{"compound": "Y2Re4SiGeC2", "space_group": "Amm2", "method": "DFT (PBEsol)", "remark": "doubtful: the cell and its end members may not have kept one structure", "energy of mixing from YRe2SiC and YRe2GeC in the Cmcm structure [meV/atom]": -1.018}